A neutral carbon vacancy (VC) (next to 2 Hf and 4 Nb) in monoclinic Nb3HfC2N2 in Cm (32-atom cell) was studied in DFT (r2SCAN), where its density of states within about 0.4 eV of the Fermi level equals 0.385 states/eV per atom.
Within TM, a neutral Ni interstitial in Ca2CoNi3As4 in P-4m2 (30-atom cell) is found to have a density of states within about 0.4 eV of the Fermi level of 0.496 states/eV per atom, a spin polarisation near the Fermi level of -7.57 %, a net spin moment of the cell of 4.436 μB and a largest spin moment on one atom of 1.127 μB.